Calculated properties

| formula | symmetry | system | method | cell volume per atom [Å^3/atom] |
|---|---|---|---|---|
| orthorhombic HfSnS<sub>4</sub> | Cmmm, No. 65 | (001) in-plane biaxial strain of -1.5% | MACE-MPA-0 (machine-learned potential) | 22.6 |